First-principles data

At the r²SCAN level, CaC2 (I4/mmm) shows an energy of formation of -0.14 eV/atom. In the lab, it shows a formation enthalpy of -62.7 kJ/mol (298 K).